First-principles data

1. CuAl2 [I4/mcm, no. 140], Mn_Cu + O_i defect complex, θ structure, 96-site cell, d = 3.84 Å, 1 host atom neighbouring both, O with 4 Al neighbours: r2SCAN meta-GGA shortest O-Al interatomic distance 1.91 angstrom